Cd2Zn2TeSe3 [Fmm2] | hybrid DFT (HSE06) (remark: doubtful: it includes the strain energy of another functional's geometry) | ΔE_mix vs. P-4m2 CdZnTe₂ and P-4m2 CdZnSe₂: 10.83 meV/atom